r2SCAN gives orthorhombic IrRu5 (Cmmm) (under 3 GPa pressure) a volume of 13.6 Å³ per atom.
PBEsol gives trigonal ordered Al0.5Ga0.5N (P3m1) an electron effective mass of 0.23 electron masses.
HSE06 gives Ag2ZnBr4 (Aem2) (on the lattice of Ag2ZnCl4) a calculated band gap of 2.46 eV.
HSE06 gives Ti4Mn2Rh4Au2Al3Ga (Fmm2) (-3% uniaxial strain along [010]) a calculated band gap of 0.00 eV.
LDA gives BaSrO2 (P4/mmm) a volume of 18.4 Å³ per atom.
HSE06+D3 gives monoclinic C6H18Si2Te (C2/c) a volume of 10.9 Å³ per atom.
OFR2 predicts that copper aluminate spinel (under 9 GPa pressure) has a density of states within about 0.4 eV of the Fermi level of 0.441 states/eV per atom, a spin polarisation near the Fermi level of -82.92 % and a largest spin moment on one atom of 0.648 μB.
HSE06+D3(BJ) gives C10H12P2O8S2 (P-1) (remark: doubtful) an electron effective mass of 2.62 electron masses.
B1WC predicts that trigonal cesium hexafluoromanganate(IV) (Cs2MnF6) (P-3m1) (ε_biax = +2% in the (0001) plane, all other strains zero) has a calculated band gap of 5.00 eV.
MACE-MPA-0 (machine-learned potential) predicts that orthorhombic Zr3SnN (Cmcm) (in the unit cell of Ti3SnN) has a bulk modulus of 303 GPa.
AM05 gives monoclinic FeRu5Sn6 (C2/m) (remark: doubtful: it includes the strain energy of another functional's geometry) a formation energy of -0.03 eV per atom.
PBEsol predicts that tetragonal CoPtAg2Al4 (P4mm) has a volume of 14.4 Å³ per atom.
LDA predicts that trigonal ZrSnPtS6 (P3m1) (+0.5% biaxial strain parallel to (0001)) has a calculated band gap of 0.62 eV.
PET-OMAD-S (machine-learned potential) predicts that tetragonal Ag8Pb (I4/mmm) has a formation energy of 0.05 eV per atom.
PBEsol gives Cu5CoAl4 (P4/mmm) a volume of 12.5 Å³ per atom.
HSE06 gives ZrVSb (I4/mmm) a density of states within about 0.2 eV of the Fermi level of 0.430 states/eV per atom.